Crystal & Space group & Case & Method & Remark & Result \\
\hline
reaction AlH(CH3CH(CH3)O)* → Al(CH3CH(CH3)O)* + H* on Al-terminated γ-TiAl(110) & - & - & r²SCAN+rVV10//rev-vdW-DF2 & the same calculation in rev-vdW-DF2 missed its lab check; the slab's lower magnetic state isn't used & activation energy from the adsorbed reactant 0.51 eV \\
SiBr2I2 adsorbed on Si-terminated tetragonal WSi2(112) & - & - & rev-vdW-DF2 & this method missed its lab check; an adsorbate has partly split; a pose with a barely broken bond is lower; some starts fell apart, so it may be short-lived & adsorption energy E_ads (negative = bound) -1.26 eV; formation energy referenced to gas-phase HBr, SiH4, HI and H2 -4.08 eV \\
AlCl(ads) on Ir(111) & - & 1.03 nm² cell & r²SCAN+rVV10//rev-vdW-DF2 & not checked against measurements & mean energy of adsorption per adsorbed species at 1.0 nm⁻² (more negative = stronger binding, zero = unbound) -4.18 eV; mean energy of adsorption per adsorbed species at 7.8 nm⁻² (more negative = stronger binding, zero = unbound) -4.38 eV; mean energy of adsorption per adsorbed species at 8.7 nm⁻² (more negative = stronger binding, zero = unbound) -4.18 eV; mean energy of adsorption per adsorbed species at 9.7 nm⁻² (more negative = stronger binding, zero = unbound) -4.06 eV; mean energy of adsorption per adsorbed species at 10.7 nm⁻² (more negative = stronger binding, zero = unbound) -3.88 eV \\
amorphous oxide of Ga and Zn in the atomic ratio 2:1 & - & O atom (neighbours Ga at 1.88 Å (which has 3 O), Ga at 1.89 Å (4 O), Zn at 2.09 Å (4 O); 3.22 Å from the defect) at an O vacancy (charge +1; the missing O was bonded to 2 Ga and 1 Zn; nearest metals Ga at 1.9 Å, Zn at 2.3 Å, Ga at 2.4 Å, Ga at 2.9 Å and Ga at 3.3 Å) & LAK on r²SCAN geometries & a learned potential made the glass; this form is never the stable one in HSE06 & s-orbital spin population in the atom's PAW sphere 0.003 electrons; p-projected spin density integrated over the atomic PAW sphere 0.052 electrons \\
β-Si3N4 & - & C(Si) defect, charge 0, Cs symmetry, local vibrational mode: the 3rd highest of 3, in a phonon gap & PBEsol at r²SCAN's lattice & its lab check passed, but had no case like this; may lie within the host's longitudinal optical band & ν_harm 785 1/cm \\
gas-phase reaction SF2 → SF + F & - & - & ωB97M-V//PBE0-D3(BJ) & not checked against measurements & bond dissociation enthalpy at 298 K 379.0 kJ/mol; reaction Gibbs free energy at 298 K and 1 bar 341 kJ/mol; reaction Gibbs free energy at 500 K and 1 bar 315 kJ/mol; reaction Gibbs free energy at 700 K and 1 bar 289 kJ/mol \\
amorphous oxide of In and Zn in the atomic ratio 1:5 & - & random atom, defect-free & HSE06 ΔSCF on r²SCAN geometries & not checked against measurements; a learned potential made the glass & highest of 16 site-resolved oxygen 1s binding-energy shifts, with the oxygen mean in the defect-free film taken as zero 0.68 eV; 1-standard-deviation spread of the O 1s XPS chemical shift over 16 sites 0.35 eV; O 1s core-level shift (CLS) from the mean O 1s binding energy of the defect-free film, averaged over the 3 sites with 2 In and 2 Zn nearest neighbours -0.24 eV; O 1s core-level shift (CLS) from the mean O 1s binding energy of the defect-free film, averaged over the 7 sites with 1 In and 3 Zn nearest neighbours 0.21 eV; O 1s ⟨ΔE_b⟩ over the 5 sites with bonds to 4 Zn (zero at the mean O binding energy of the film without defects) -0.01 eV; ΔE_B(Zn 2p) relative to the Zn average in the defect-free film (mean of 4 sites) 0.06 eV \\
dried amorphous SiO2 surface with strained, exposed Si and a free OH density of 1.4 nm⁻² & - & reacted SiF4 (split into F3Si (on O) and F (on Si)), coverage 0.69 per nm² & r²SCAN on r²SCAN+rVV10 geometries & one small patch, and a learned potential made the glass; the surface is metastable, as it has a lower form; other products may be lower & ΔE_vac relative to the adsorbate-free surface 0.14 eV \\
non-crystalline InGaZnO4 formed by cooling at 270 kelvin per picosecond & - & In atom (bonded to 6 O; to 5 O without the defect; 3.29 Å from the defect) at interstitial H (charge -1; as H on metal; nearest metals In at 1.8 Å, Zn at 2.0 Å, Zn at 2.5 Å, Ga at 3.2 Å and Zn at 3.2 Å) & r2SCAN & such values missed their lab check, which had only other elements; a learned potential made the glass; usually not the lowest form at this charge; includes a lasting rearrangement of the glass; the sign means little, as η is near 1 & ¹¹⁵In C_Q 201 MHz; electric field gradient asymmetry parameter 0.91 \\
a-HfO2 slab with 6.7 surface OH per nm² & - & reaction OH* + MeSO3H → O3SMe* + H2O (MeSO3H = methanesulfonic acid), 1.19 nm² cell & HSE06-D3(BJ)//r²SCAN+rVV10 & not checked against measurements; one patch of a glass that a learned potential made & energy change of reaction from isolated reactants to adsorbed products -2.19 eV; reaction energy including product desorption, relative to the separated reactants, with the surface annealed -0.88 eV \\
CH2CNHC* → CH2CNC* + H* on Ru(0001) & - & - & optB88-vdW//rev-vdW-DF2 & the same calculation in rev-vdW-DF2 missed its lab check & activation energy from the adsorbed reactant 1.27 eV \\
SiO2 on (001) silicon (model 2) & - & Si dangling bond (backed by three Si, a model of the Pb1 centre) near the interface, 1.1 Å into the Si from interface 2, total charge 0, reaction: Si• + H2 → Si-H + H & HSE06 + transition-state theory with a kT/h prefactor & one path at one site in one model; the released atom ends up bonded, not free; this method missed its lab check & decadic logarithm of the forward rate constant in 1/s, corrected for zero-point energy, at 125 °C 1.3; decadic logarithm of the forward rate constant in 1/s, corrected for zero-point energy, at 400 °C 6.3; base-10 logarithm of the reverse rate constant (s⁻¹) including zero-point energy at 125 °C 6.2; base-10 logarithm of the reverse rate constant (s⁻¹) including zero-point energy at 400 °C 9.2 \\
gaseous AuMe2 & - & name: dimethylgold & ωB97X-D3(BJ) & - & zero-point energy E_ZP 1.921 eV \\
Mo & Im-3m & Br trapped at a vacancy, Br next to 14 Mo, including the vacancy's formation, Br taken from Br2 gas & r²SCAN+rVV10 on rescaled r²SCAN geometries & not checked against measurements & solution energy E_sol excluding zero-point energy 3.28 eV; solution energy with zero-point vibrational energy (ZPVE) evaluated at the r2SCAN level 3.29 eV \\
freestanding ZrO2 membrane with (101) faces and 16 cation layers, derived from the polar oIII polymorph (Pca2_1) & - & polar axis c, bare, faces named by its polarization as cut & r²SCAN+rVV10 & not checked against measurements; the film left that phase as it relaxed, and what it became depends on the search & average bond distance in metal layer 7 counting from the positively polarised surface 2.156 Å; average bond distance in metal layer 8 counting from the positively polarised surface 2.154 Å; average bond distance in metal layer 9 counting from the positively polarised surface 2.154 Å; average bond distance in metal layer 10 counting from the positively polarised surface 2.156 Å; average bond distance in metal layer 11 counting from the positively polarised surface 2.150 Å; average bond distance in metal layer 12 counting from the positively polarised surface 2.156 Å \\
aqueous [SnF3(OH)3]²⁻ & - & octahedral, singlet & ωB97M-V/SMD//B3LYP-D4 with 12 explicit outer waters & - & summed IAO partial charge of the outer waters -0.44 e \\
polar orthorhombic (Pca21) Hf0.5Zr0.5O2 with Sr on 9.38% of the cation sites and compensating vacancies on 4.69% of the O sites & - & stress-free, one quasi-random Zr15Hf14Sr3O61 cell, uniform polarization reversal through the tetragonal structure & HSE06 on r²SCAN+rVV10 geometries & not checked against measurements; the tetragonal structure is distorted; the reversed state isn't stable & E_b to reach the tetragonal phase 19.7 meV per formula unit \\
wurtzite ZnO & P63mc & interstitial chromium (Cr(i)) diffusion, path: the lowest for long-range travel within one plane, charge +3 & HSE06 & the supercell may bias an open shell's anisotropy; not checked against measurements & lowest eigenvalue of the saddle-point elastic dipole tensor relative to the orientation-averaged ground state (positive for lattice expansion) 1.7 eV; intermediate principal value of the saddle-point elastic dipole tensor relative to the orientation-averaged ground state (positive = expansive) 6.9 eV; maximum eigenvalue of the elastic dipole difference P_saddle − ⟨P_gs⟩, with ⟨ ⟩ the average over orientations (positive = expansive) 9.4 eV \\
Kr + Sn system (two neutral atoms in free space) & - & lowest electronic state found & scalar-relativistic r²SCAN & - & HOMO energy at 1.3 Å -3.55 eV; HOMO energy at 1.4 Å -3.55 eV; HOMO energy at 1.5 Å -3.56 eV; HOMO energy at 1.6 Å -3.57 eV; HOMO energy at 1.8 Å -3.63 eV; HOMO energy at 2 Å -3.72 eV \\
4H-SiC & P63mc & I on C's site, 4H polytype, hexagonal (h) C site, charge +3, no free-carrier scattering, averaged over directions & HSE06 (partly with r²SCAN force constants) + T-matrix and Boltzmann transport & the same calculation in r2SCAN missed its lab check on dopants that give free carriers; the defect's scattering is probably a little low; rough, as it's largely extrapolated to long waves; from a small supercell, whose images affect the defect strongly & κ_lat(300 K) at a defect concentration of 1×10²¹ cm⁻³ 45.0 W/m·K \\
wz-AlN with a cation-site Gd concentration of 16.7% & - & (0001) film at +1% biaxial strain, one quasi-random Al40Gd8N48 cell & r²SCAN+rVV10 & not checked against measurements & unit-cell parameter a 3.260 Å; c lattice parameter 5.067 Å \\
coherently strained Rh on Au(111) & - & 3 monolayers & r²SCAN+rVV10 & - & vacuum level relative to the Fermi level 4.76 eV; shortest interfacial bond length to substrate Au 2.81 Å; Bader charge per atom in the first layer 0.05 e; top-layer spin magnetic moment per atom (Hirshfeld, absolute value) 1.34 Bohr magnetons; surface d-band center vs. E_F, top layer -1.62 eV \\
the Al adatom on Al/Zr-terminated CrB-type ZrAl(111) & - & ideal cut, lowest-energy termination & PBEsol & not checked against measurements & effective formation energy at 300 °C relative to the stoichiometric bulk crystal 0.60 eV \\
I-terminated Si(100)-(2×1) (one I per dimer atom) & - & etch step (*Si)2(*SiI)SiI + I2(g) → (*Si)(*SiI)SiI2 + *SiI (I2 breaking the Si-Si back bond), 1.18 nm² cell & r²SCAN+rVV10 & a ligand bridges two atoms, which the equation doesn't show; includes the strain of a crowded layer & length of the new Si-I bond in the product (shorter of two) 2.50 Å; length of the new Si-I bond in the product (longer of two) 2.71 Å \\